First-principles data

Compound	Symmetry	Case	Method	Remark	Result
adsorbate-free W (110) facet	-	surface W atom (bonded to H and 10 W; level with the adsorbate-free surface's top heavy atom; one of 2 alike) beside the adsorbed product of the step OH* → O* + H* (earlier: OH is adsorbed alone), adsorption density 0.88 nm⁻²	r2SCAN on r2SCAN+rVV10 geometries	the product may have lower forms	ground-state q_Bader(W) 0.10 e; final-state partial charge on W from Bader analysis, including the charge of the core hole -0.46 e
ZrO2(-111) (monoclinic, hydroxylated, bridging OH at 4.5 nm⁻²)	-	W atom (bonded to 6 C) of intact adsorbed W(CO)6, adsorption density 0.75 nm⁻²	r2SCAN on r2SCAN+rVV10 geometries	-	ground-state q_Bader(W) 1.57 e; final-state partial charge on W from Bader analysis, including the charge of the core hole 1.31 e; ΔN_Bader of the adsorbate (core-hole state minus ground state, overestimates charge transfer) 0.07
bixbyite In2O3	Ia-3	Mg on In's site next to W on In's site, charge +2, on the In site with 6 O at 2.18 Å and the In site with 6 O at 2.13 to 2.23 Å, atom: W with 6 O at 1.85 to 2.11 Å, part of the defect	r2SCAN	-	W Bader charge q (ground state) 3.01 e
0.25 ML O(hcp)/Ru(0001)-(2×2)	-	W atom (bonded to 5 Cl, and to O of the surface) of intact adsorbed WCl5, adsorption density 0.99 nm⁻²	r2SCAN on r2SCAN+rVV10 geometries	-	ground-state q_Bader(W) 2.03 e; final-state partial charge on W from Bader analysis, including the charge of the core hole 1.66 e; ground-state local spin moment of W 0.88 μB; spin magnetic moment localised on the tungsten site with the core-level vacancy present 1.43 μB; ΔN_Bader of the adsorbate (core-hole state minus ground state, overestimates charge transfer) 1.14
an extra W atom in organosilicate glass (SiCOH) with one methyl group to each Si	-	charge 0, mean over cells	r2SCAN	the glass is a bond-switching model	Bader atomic charge of W at the migration starting point 1.78 e; total magnetic moment in the initial state of migration 0.0 μB; distance from W to its nearest atom at the start of migration 1.66 Å; strain energy of the glass in the initial state of migration 13.10 eV
added W atom in organosilicate glass (SiCOH), methyl-to-silicon ratio 2:3	-	q = +1, average of the lowest-energy sites of the cells	r2SCAN	the glass is a bond-switching model	Bader charge of W 1.67 e; total spin moment of the cell 2 μB
Mo	No. 229	(100) cleavage through a layer of substitutional W on Mo sites, W at the cleaved surface after relaxation, W areal density 2.52 nm⁻², i.e. 1 per 4 in-plane primitive cells, uncharged cell, interlayer spacing 1.58 Å at the cut	r2SCAN	r2SCAN probably overstates the clean faces' magnetism	Bader charge on W -0.23 e; closest W-Mo contact 2.473 Å; vertical position of W with respect to the outermost host atom (positive outward) -0.03 Å
clean GaAs(110) surface	-	W atom (bonded to 6 F, and to As of the surface) of intact adsorbed WF6, adsorption density 0.74 nm⁻²	r2SCAN on r2SCAN+rVV10 geometries	-	ground-state q_Bader(W) 3.17 e